Within HSE, triclinic Ga2Si2O7 (P-1) is found to have a calculated minimum direct band gap of 6.01 eV, a calculated electronic band gap Eg with SOC included of 5.75 eV, a crystallographic density Dx of 4.19 g/cm³ and an energy relative to competing phases of 40 meV atom⁻¹.
orthorhombic Ra2Ta2O7 (Cmcm) was studied in r2SCANh, where its calculated minimum direct band gap equals 4.29 eV, its calculated electronic band gap Eg with SOC included equals 4.15 eV, its crystallographic density Dx equals 9.25 g/cm³ and its energy relative to competing phases equals 32 meV atom⁻¹.
trigonal Mg2Ga2SeS4 (P-3m1) was studied in HSE, where its calculated minimum direct band gap equals 1.34 eV.
BaAlBO4 (P21/c) was studied in HSE, where its calculated minimum direct band gap equals 5.56 eV.